Computed values

Task: estimate the DFT-r2SCAN result for Sn₂Ga₄Cu₃Ni₈Ge₂ (Pm, no. 6).
Answer: shear modulus 64 GPa and Young's modulus 168 GPa

Task: estimate the r2SCAN+rVV10 result for CsSc₃Te₄ (cesium scandium telluride) (P3̄m1, no. 164).
Answer: shear modulus 25 GPa and Young's modulus 63 GPa

Task: estimate the DFT-r2SCAN result for Ni₃Pt₁₃Cu₂ intermetallic (P31m, no. 157).
Answer: shear modulus 80 GPa and Young's modulus 216 GPa

Task: estimate the DFT-r2SCAN result for TaCoGe (tantalum cobalt germanide) (F4̄3m, no. 216).
Answer: shear modulus 115 GPa and Young's modulus 291 GPa

Q: What does r2SCAN+rVV10 give for Ca7Mg2Sb2Te6 (P-3m1)?
A: The shear modulus is 28 GPa and the Young's modulus is 69 GPa.

Q: What does DFT-r2SCAN give for Ba₇Sr₆HgO₂₈ (P1̄, no. 2)?
A: The shear modulus is 33 GPa and the Young's modulus is 85 GPa.

Task: estimate the DFT-r2SCAN result for Ta₃Co₃GaSn₂ intermetallic (Imm2, no. 44).
Answer: shear modulus 82 GPa and Young's modulus 214 GPa

Q: What does DFT-r2SCAN give for Rh2GeAs (Pmn21)?
A: The shear modulus is 84 GPa and the Young's modulus is 218 GPa.

Q: What does r2SCAN+rVV10 give for CsLiMg₂Te₃ (cesium lithium magnesium telluride) (P222₁, no. 17)?
A: The shear modulus is 14 GPa and the Young's modulus is 34 GPa.

Task: estimate the DFT-r2SCAN result for Rh₂Ir₃ intermetallic (I4/mmm, no. 139).
Answer: shear modulus 206 GPa and Young's modulus 514 GPa

Q: What does r2SCAN+rVV10 give for Cs₂ZnO₂ (cesium zinc oxide) (I4/mmm, no. 139)?
A: The shear modulus is 9 GPa and the Young's modulus is 25 GPa.

Task: estimate the DFT-r2SCAN result for YPt₅Si (yttrium platinum silicide) (P4/mmm, no. 123).
Answer: shear modulus 77 GPa and Young's modulus 204 GPa

Q: What does DFT-r2SCAN give for Sc₈B₈N₃Br (P3m1, no. 156)?
A: The shear modulus is 152 GPa and the Young's modulus is 352 GPa.

Q: What does DFT-r2SCAN give for SbB₄As₃O₁₆ (P4̄, no. 81)?
A: The shear modulus is 39 GPa and the Young's modulus is 95 GPa.

Task: estimate the DFT-r2SCAN result for HfTa2C (R-3m).
Answer: shear modulus 68 GPa and Young's modulus 183 GPa

Task: estimate the DFT-r2SCAN result for Ag8Ru8O27 (R3m).
Answer: shear modulus 82 GPa and Young's modulus 208 GPa

Task: estimate the DFT-r2SCAN result for CsK₂ intermetallic (Fd3̄m, no. 227).
Answer: shear modulus 1 GPa and Young's modulus 4 GPa

Task: estimate the r2SCAN+rVV10 result for Zr₂KSbTe₂ (P3̄m1, no. 164).
Answer: shear modulus 27 GPa and Young's modulus 69 GPa

Task: estimate the DFT-r2SCAN result for IrV₂O₆ (iridium vanadium oxide) (P4₂/mnm, no. 136).
Answer: shear modulus 99 GPa and Young's modulus 264 GPa

Q: What does r2SCAN+rVV10 give for In₂BaGeN₄ (I4̄2m, no. 121)?
A: The shear modulus is 52 GPa and the Young's modulus is 137 GPa.

Q: What does DFT-r2SCAN give for Fe₃MnBTe₂Cl₂ (P3m1, no. 156)?
A: The shear modulus is 10 GPa and the Young's modulus is 27 GPa.

Q: What does DFT-r2SCAN give for Hf₄SbTe (P4/nmm, no. 129)?
A: The shear modulus is 26 GPa and the Young's modulus is 74 GPa.

Q: What does DFT-r2SCAN give for Mg₂ScO₅B (P2/m, no. 10)?
A: The shear modulus is 90 GPa and the Young's modulus is 228 GPa.

Q: What does r2SCAN+rVV10 give for HfTi2O6 (Fddd)?
A: The shear modulus is 56 GPa and the Young's modulus is 154 GPa.

Q: What does DFT-r2SCAN give for Th₃ScAl₈ intermetallic (P6/mmm, no. 191)?
A: The shear modulus is 50 GPa and the Young's modulus is 125 GPa.

Task: estimate the r2SCAN+rVV10 result for BiRh₄TiSc₃Te₃ (P4̄3m, no. 215).
Answer: shear modulus 55 GPa and Young's modulus 144 GPa

Task: estimate the DFT-r2SCAN result for ThPd₂ intermetallic (I4/mmm, no. 139).
Answer: shear modulus 50 GPa and Young's modulus 133 GPa

Task: estimate the r2SCAN+rVV10 result for VGa₃ intermetallic (I4/mmm, no. 139).
Answer: shear modulus 95 GPa and Young's modulus 231 GPa

Task: estimate the r2SCAN+rVV10 result for PdO2 (C2/m).
Answer: shear modulus 55 GPa and Young's modulus 141 GPa

Q: What does DFT-r2SCAN give for ZnAl₂S₄ (zinc thioaluminate) (Fd3̄m, no. 227)?
A: The shear modulus is 51 GPa and the Young's modulus is 129 GPa.

Task: estimate the DFT-r2SCAN result for Mg₃Al₂P₄ (magnesium aluminum phosphide) (P4̄2m, no. 111).
Answer: shear modulus 44 GPa and Young's modulus 109 GPa

Task: estimate the r2SCAN+U+rVV10 result for TaCo₂AsO₆ (R3̄, no. 148).
Answer: shear modulus 34 GPa and Young's modulus 87 GPa